Simulation summary

gaseous AlH3(OMe2), name: (dimethyl ether)trihydridoaluminium; ωB97X-D3(BJ); E_ZPE: 2.813 eV
Cu adatom on pseudomorphic 2 ML Rh/Ru(0001); RPBE (remark: not checked against measurements; the program warned about an electronic state; the added element's arrangement is assumed); activation energy for adatom hopping along the easiest direction: 0.099 eV
gas-phase EI fragmentation MoSF4 + e⁻ → [MoSF3]⁺ + F + 2e⁻; PBE0-D3(BJ)//ωB97X-D3(BJ) (remark: not checked against measurements); minimum energy thermochemically required for the reaction at 0 K: 12.89 eV
Be-doped rock-salt MgO (1 Be replacing Mg in 16 formula units), (001)-oriented film under -2% biaxial strain, monoclinic Cm phase, pseudocubic axes with a ≤ b; GGA-PBEsol (remark: not checked against measurements; includes local shifts around the defects); average a-axis polar displacement of magnesium atoms: 0.012 Å; average polar shift of Mg in the b direction: 0.012 Å; avg. Mg polar shift ∥ c: 0.021 Å; ionic polarisation (point-charge model, formal valences): 9.7 μC/cm2
amorphous SiO2 with 4.1 OH per nm², reaction O-H* + Hf(NMe2)4 → O-Hf(NMe2)3* + HNMe2 (Hf(NMe2)4 = tetrakis(dimethylamido)hafnium) at a full inhibitor layer of pivalic acid (bound by tBuCOOH + OH* → C5H9O2* + H2O; 2.8 per nm²), less one molecule per cell,, 1.45 nm² cell; rev-vdW-DF2//r2SCAN+rVV10 (remark: not checked against measurements; one patch of a glass that a learned potential made; the slab has a lower form); adsorbed-product state energy with respect to the isolated reactants: -1.73 eV; net reaction energy with reactants and products at infinite separation: -1.11 eV
TiN(100) (clean surface), reaction MoO2Cl2 → MoO2Cl* + Cl* at a full inhibitor layer of pivalic acid (bound by tBuCOOH → C5H9O2* + ½ H2; 3.9 per nm²), 1.78 nm² supercell; r2SCAN+rVV10 (remark: its electronic state is in doubt; the reference layer relaxed to a lower form); Bader charge of the reacting Ti atom at the transition state: 1.94 e; Bader charge of the reacting Mo atom at the transition state: 2.22 e; Bader charge of the reacting Cl atom at the transition state: -0.70 e
non-crystalline In-Zn oxide of metal composition In:Zn = 1:5, Zn atom (bonded to 4 O; 3.92 Å from the defect) at an O vacancy (charge +2; the missing O was bonded to 4 Zn; nearest metals Zn at 2.1 Å, Zn at 2.5 Å, Zn at 2.6 Å, Zn at 2.7 Å and Zn at 3.7 Å); r²SCAN (remark: such values missed their lab check; a learned potential made the glass; includes a lasting rearrangement of the glass); ⁶⁷Zn quadrupolar coupling constant C_Q: -19.8 MHz; asymmetry parameter η of the electric field gradient tensor: 0.44
(Al, Ga)-codoped Hf0.5Zr0.5O2 in the antipolar Pbca structure (6.25% and 6.25% cation substitution, respectively, with compensating vacancies at 3.12% of O sites), unstressed, disorder represented by a single Hf14Zr14Al2Ga2O62 quasirandom cell; DFT-LDA (remark: not checked against measurements; the polar phase is strongly distorted); ΔE relative to the polar Pca2_1 phase: 7.6 meV per formula unit
β-Si3N4(0001) slab carrying 6.0 OH and 6.0 NH surface groups per nm², reaction Ru(tmm)(CO)3 → Ru(tmm)(CO)2* + CO (Ru(tmm)(CO)3 = tricarbonyl(trimethylenemethane)ruthenium) at a full inhibitor layer of bis(dimethylamino)dimethylsilane (bound by SiMe2(NMe2)2 + H* → SiC4H12N* + C2H7N; 2.0 per nm²), 10 Pa gas pressure, 1.50 nm² cell; transition-state theory on HSE06-D3(BJ)//r2SCAN+rVV10 (remark: not checked against measurements; from a constrained structure, not a true saddle; the slab has a lower form; with estimated vibrations); base-10 logarithm of the unimolecular rate constant from the adsorbed state in s⁻¹ at 250 °C: -22.6
B-niobia, Nb-site Cr (Cr_Nb); HSE (remark: less sure for a partly filled d or f shell; a charge may not be stable; the host's gap is unsure; this method missed its lab check); charge-state transition level (0/−) referenced to the VBM: 1.73 eV; charge-state transition level (0/−) under the CBM: 2.44 eV; charge-state transition level (−/2−) referenced to the VBM: 1.83 eV; charge-state transition level (−/2−) under the CBM: 2.34 eV
BaSi2Zn2 (space group No. 139), r2SCAN lattice parameters and atomic positions; r2SCAN with spin–orbit coupling + Boltzmann transport with a constant mean free path (remark: the same calculation in r2SCAN missed its lab check; a component's sign depends on the scattering that is assumed); 295 K ordinary Hall coeff. (low field, B along a, − for electrons, + for holes): 8.52 ×10⁻¹⁰ m³/C; ordinary weak-field Hall coefficient at 295 K with the field along the c axis (negative for electron-like carriers): 2.49 ×10⁻¹⁰ m³/C; ordinary RH at 295 K (low-field limit, directional average, negative if electron-like): 6.51 ×10⁻¹⁰ m³/C
an isolated pair of neutral Li and Cr atoms, lowest electronic state found; scalar-relativistic r2SCAN; energy spacing of the two most stable electronic configurations identified at an interatomic distance of 1 Å: 0.33 eV; energy spacing of the two most stable electronic configurations identified at an interatomic distance of 1.1 Å: 0.02 eV; energy spacing of the two most stable electronic configurations identified at an interatomic distance of 1.2 Å: 0.27 eV; energy spacing of the two most stable electronic configurations identified at an interatomic distance of 1.3 Å: 0.59 eV; energy spacing of the two most stable electronic configurations identified at an interatomic distance of 1.4 Å: 0.76 eV; energy spacing of the two most stable electronic configurations identified at an interatomic distance of 1.5 Å: 0.90 eV
[Ce(C2HO4)(H2O)7]²⁺ dissolved in water, capped square antiprismatic, doublet, ligand bound by 2 carboxyl O, protonated at carboxyl O; ligand, in any protonation state: oxalate; B3LYP-D4/C-PCM with no outer waters; bond distance d(O–H) for the H with the most positive atomic charge: 0.983 Å; zero point energy EZP: 535.8 kJ/mol; ligancy of Ce: 9
Ti(CH3)Cl3* → TiCl3* + CH3* step on the Al-terminated (110) facet of γ-TiAl; rev-vdW-DF2 (remark: this method missed its lab check); activation barrier relative to the adsorbed reactant: 0.70 eV; transition-state energy relative to the gas-phase reactant: -1.66 eV
Si(001)-(2×1):H, neutral Sn atom on Si's site, 2.36 nm² supercell; RPBE//r2SCAN+rVV10 (remark: r2SCAN+rVV10 missed its lab check); segregation energy from the ninth atomic layer to the sixth atomic layer (negative if favourable): -0.03 eV
β-gallia (space group No. 12), C–Zn complex (C_O–Zn_Ga), charge +3, at a 4-fold site of Ga and a 3-fold site of O, C1 symmetry, local vibrational mode: the 3rd highest of 3, mostly of atoms other than the defect's C; HSE06 at r2SCAN's lattice (remark: its lab check passed, but had no case like this); mode frequency (harmonic): 1105 cm⁻¹
atomic H adsorbed on Al/Ni-terminated NiAl(110) precovered with 2.4 (Cp) per nm², surface cell area 1.64 nm²; rev-vdW-DF2 (remark: this method missed its lab check on clean surfaces; the search may have missed a lower arrangement of the layer); formation energy referenced to gas-phase H2: -0.29 eV
gas-phase reaction Ca(dmamp)2 → Ca(dmamp) + dmamp, dmamp: 1-dimethylamino-2-methyl-2-propoxo; PBE0-D3(BJ) (remark: not checked against measurements); bond dissociation enthalpy (BDE) at 298 K: 426.2 kJ/mol; reaction entropy change at 298 K, 1 bar: 201 J/(mol K)
hexagonal hafnium diboride; r²SCAN; cell length a: 3.136 Å; c: 3.480 Å; vs measured: a = 3.141 Å (hexagonal)
a-Si:H with 10 at.% H (H12Si108 model), reaction Si-Si + NH3 → Si-NH2 + H-Si of one molecule with one Si-Si bond, at one 2.49 Å bond picked for a low transition state, with the attacked Si bonded to 4 Si, and the leaving Si to 4 Si at angles of 82°, 111° and 132° to the bond, at the transition state; r2SCAN+rVV10 (remark: a learned potential made the glass; the highest of 2 saddles); net Bader charge of the silicon atom under attack: 0.60 e; AIM charge on the departing silicon atom: 0.26 e; q_Bader(N of the molecule): -1.51 e; net atomic charge of the transferred H from Bader analysis: -0.17 e
baddeleyite-type hafnium dioxide, C–F complex (C_O–F_i), charge 0, spin 1/2, on the O site with 3 Hf at a mean 2.08 Å, about C1 symmetry, nucleus: O with 4 Hf at 2.11 to 2.26 Å, 2.95 Å from the atom with the most spin; r2SCAN on HSE06 geometries (remark: a lower, rearranged state exists; in a test radical the isotropic part was over 25% off the all-electron value); ¹⁷O hyperfine coupling (Axx + Ayy + Azz)/3: -12.6 MHz; anisotropic part b of the ¹⁷O hyperfine interaction (A∥ = a_iso + 2b): -2.84 MHz
a single Pt adatom at a close-packed step of Mo(110); r2SCAN+rVV10 (remark: the slab's magnetism may be an artefact); minimum Mo distance at the step's foot: 2.54 Å; Bader charge at the foot of the step: -0.97 e; absolute Hirshfeld spin magnetic moment at the base of the step: 0.00 Bohr magnetons
aqueous cleavage of the Ge-Ge bond of Ge(GeH3)(OH)2-GeH3 (a cluster model of germanium) by HF with H3O⁺, with 3 extra water molecules treated explicitly, 1 mol L⁻¹ preassembled etchant, via an associative pathway; ωB97M-V/SMD//B3LYP-D4 (remark: this method missed its lab check; the change with temperature is unreliable; ωB97M-V's barriers for Ge and SiGe are far above those from measured etch rates); free energy of activation ΔG_act (80 °C, max. rise from reactants or any prior minimum, even off-path): 151.7 kJ/mol; log10 of the Eyring rate constant per bond (s⁻¹) at 80 °C and 1 M preassociated etchant: -9.6
titanium disilicide (space group No. 70), C bound to the Ti vacancy, C uptake from CH4 with H2 evolution, at a site bordered by 4 Si, counting the cost of creating the vacancy by moving one Ti to its elemental phase; r²SCAN (remark: not checked against measurements); solution energy E_sol excluding zero-point energy: 6.88 eV; dissolution energy including zero-point vibrational energy: 6.30 eV